Calculated properties

Q: What does r²SCAN give for the (101) surface of InGaTe2 (I4/mcm) (10.4 Å film)?
A: The work function Φ is 4.31 eV.